Simulation summary

Calculations on a surface Ru atom (bonded to 6 Al and 4 Ru, and to N of the adsorbate; 0.2 Å above the adsorbate-free surface's top heavy atom) beside intact adsorbed N2 on bare RuAl(110) (coverage 1.00 per nm²) with RPBE ΔSCF on r2SCAN+rVV10 geometries (remark: its lab check passed, but had no case like this) yield a Ru 3d5/2 CLS relative to the substrate component of 0.41 eV.